First-principles data

PBEsol run on CsCaHCl2 (P4/mmm) finished: Hill-averaged shear modulus GH = 16.37 GPa, modulus of elasticity (Hill average) = 40.90 GPa, elastic tensor component C11 = 63.89 GPa, elastic tensor component C12 = 10.21 GPa, elastic tensor component C13 = 13.51 GPa, elastic tensor component C33 = 44.86 GPa
PBEsol run on NaSrRhF6 (P312, #149) finished: Hill-averaged shear modulus GH = 21.02 GPa, modulus of elasticity (Hill average) = 56.23 GPa, elastic tensor component C11 = 82.01 GPa, elastic tensor component C12 = 47.21 GPa
MACE-MPA-0 (machine-learned potential) run on HfZr2Co4Si4 (Imm2, #44) finished: Hill-averaged shear modulus GH = 112.6 GPa, modulus of elasticity (Hill average) = 283.1 GPa, highest Gamma-point phonon wavenumber of the calculated cell = 414.0 cm-1, ΔH_mix relative to Hf3Co4Si4 (Immm) and Zr3Co4Si4 (Immm) = -7.103 meV atom⁻¹, ν_VRH = 0.257, aggregate compressional wave velocity VP = 6.757 km s⁻¹
r2SCAN run on LaYbSe3 (Cmcm, #63) finished: Hill-averaged shear modulus GH = 32.86 GPa, modulus of elasticity (Hill average) = 84.95 GPa, ν_VRH = 0.293, aggregate compressional wave velocity VP = 4.063 km s⁻¹, shear sound speed (polycrystalline) = 2.200 km s⁻¹, Debye characteristic temperature from elastic data = 244.1 K